First-principles data

Calculations on a (11-20)-oriented surface of As2 Cd1 Sn1 in No. 166 (6.0 Å film) with DFT-PBEsol yield a surface energy of 0.74 J/m^2.
Calculations on Pd1 Se1 in No. 194 with DFT-PBE yield a near-Fermi-level density of states (DOS, window half-width ≈ 0.2 eV) of 0.460 states/eV per atom and a Fermi velocity averaged over the Fermi surface of 4.806 10⁵ m/s.
With DFT (LDA), we obtain for substitutional Si on the P site in B2 N1 P1 in No. 160 (1 in 7) (remark: doubtful) a calculated widest DOS gap near the Fermi level EF of 0.287 eV.
With DFT-r2SCAN, we obtain for the (100) surface of Ba2PdO3 in Immm (9.7 Å film) a near-Fermi-level density of states (DOS, window half-width ≈ 0.2 eV) of 0.264 states/eV per atom.
With DFT-PBE, we obtain for In6 N5 P1 in No. 8 an a of 13.58 Å, a cell length b of 3.654 Å and a c-axis length of 8.751 Å.
With RPBE+D3, we obtain for the (11-20) surface of MgCdSSe in P3m1 (8.3 Å film) an E_vac − E_CBM of 3.73 eV.
Calculations on a (100)-oriented surface of Al1 Ni1 in No. 12 (16.0 Å film) with DFT-r2SCAN yield an average distance from each atom to its closest neighbor of 2.428 Å, a distance between the top and bottom atomic planes of the slab of 14.40 Å and a minimum distance between any two atoms of 2.384 Å.
Calculations on Ca1 Mg1 Te4 in No. 14 with GLLB-SC (remark: doubtful) yield an electron effective mass m* of 0.86 m0.
Calculations on Al1 C1 Nb1 Ti1 in No. 164 with DFT-PBE yield a near-Fermi-level density of states (DOS, window half-width ≈ 0.4 eV) of 0.351 states/eV per atom.
Calculations on a 2D sheet of Bi1 I6 Sb1 with DFT (LDA) yield an ionization energy of 6.16 eV.
Calculations on a 2D sheet of Cr1 Si1 Te3 in No. 148 (1 layer) with DFT-PBE yield a maximum spin magnetic moment on a single atom of 2.898 Bohr magnetons.
Calculations on the (001) surface of Au in Fm-3m (12.2 Å film) with RPBE yield a work function φ of 4.88 eV. As measured, it has a work function of 5.47 eV (fcc, single crystal, (001) face).
With DFT-r2SCAN, we obtain for Mg2Cu3Si in P63/mmc a near-Fermi-level density of states (DOS, window half-width ≈ 0.4 eV) of 0.218 states/eV per atom.
Calculations on Cd3SeTe2 in I-4m2 with DFT-PBEsol yield a cell volume per atom of 31.8 A^3/atom.
Calculations on Co1 Mn1 Sb4 in No. 10 with DFT-PBEsol yield a near-Fermi-level density of states (DOS, window half-width ≈ 0.4 eV) of 0.527 states/eV per atom, a spin polarization near the Fermi level of -31.04 % and a maximum spin magnetic moment on a single atom of 2.855 Bohr magnetons.
Calculations on substitutional In on the W site (site 2 of 2) in ordered W0.75Mo0.25S2 in No. 187 (1 in 12) with PBE+D3(BJ) yield an a of 3.187 Å, a c-axis length of 24.13 Å, an average bond length at the dopant site (6 nearest neighbors) of 2.531 Å and a relative variation of the volume per atom of 1.649 %.
With DFT-HSE06, we obtain for SnHf2SiO8 in Pm a calculated band gap of 4.57 eV.
With DFT (LDA), we obtain for Bi substituting for Se (site 2 of 3) in InGa3TeSe3 in P3m1 (8.33% Bi) (remark: doubtful) a M_tot per cell of 0.347 Bohr magnetons and a maximum spin magnetic moment on a single atom of 0.055 Bohr magnetons.
With PET-OMAD-S (machine-learned potential), we obtain for a (001)-oriented surface of Hf1 O4 W1 in No. 4 (10.3 Å film) a surface energy of 2.11 J/m^2.
Calculations on substitutional F on the O site (2-fold site) in ordered SrHf0.5Zr0.5O3 in No. 87 (1 in 18) with r2SCAN+D3(BJ) yield a calculated widest DOS gap near the Fermi level EF of 4.532 eV and a calculated electronic gap between occupied and empty levels of 0.000 eV.
Calculations on Nb1 S1 Se1 in No. 186 with DFT-r2SCAN yield a calculated band gap of 0.00 eV.
Calculations on a (010)-oriented surface of O3 Pd1 Sr2 in No. 71 (6.0 Å film) with DFT-r2SCAN yield a surface energy of 1.31 J/m^2.
With MACE-MPA-0 (machine-learned potential), we obtain for the (010) surface of PtPd2Hg in C2/m (8.7 Å film) a surface energy of 1.28 J/m^2.
With DFT-PBEsol, we obtain for Al2 B1 Ga1 N1 P3 in No. 38 an a of 3.476 Å, a cell length b of 7.090 Å and a c-axis length of 10.08 Å.
Calculations on chalcopyrite AgAlSe2 in I-42d with DFT-PBEsol yield a ΔEf of -0.57 eV per atom.
With DFT-PBEsol, we obtain for Sc4InN5 in C2/m an a of 10.55 Å, a cell length b of 3.198 Å, a c-axis length of 7.801 Å, a crystal density of 5.278 g/cc, an average distance from each atom to its closest neighbor of 2.212 Å and a β (conventional cell) of 119.3 °.
With DFT-PBEsol, we obtain for the (010) surface of CdZn2O3 in Imm2 (5.0 Å film) an E_vac − E_CBM of 4.91 eV.
With DFT-r2SCAN, we obtain for a (11-20)-oriented surface of ordered Cd0.5Zn0.5Te in No. 156 (8.8 Å film) a surface energy of 0.22 J/m^2.
With rev-vdW-DF2, we obtain for a neutral Hf-on-Pt antisite in HfPtSe4 in P-3m1 (24-atom cell) a mean outward relaxation of the nearest neighbours around the defect of 0.148 Å and a max. displacement of host atoms of 0.280 Å.
With PET-MAD-S 1.6 (machine-learned potential), we obtain for a neutral interstitial Cu atom in ordered Sn0.5Ge0.5Se0.5Te0.5 in No. 160 (28-atom cell, from the pure elements) a defect formation enthalpy ΔHf of 1.02 eV.
Calculations on Au5 Eu1 in No. 191 with MACE-MPA-0 (machine-learned potential) yield a ΔEf of -0.43 eV per atom.
With PET-OMat-S (machine-learned potential), we obtain for Cd3 Mg3 Se1 Te5 in No. 8 a GH of 12.89 GPa, a VRH Young's modulus of 34.57 GPa, a frequency of the highest optical mode at Γ in the computed cell of 253.6 cm^-1, a mixing energy relative to Cd6Te5Se and Mg6Te5Se in the P31m structure of 8.814 meV per atom, a Poisson's ratio (Voigt–Reuss–Hill average) of 0.341 and a vL (polycrystal) of 3.421 km s⁻¹.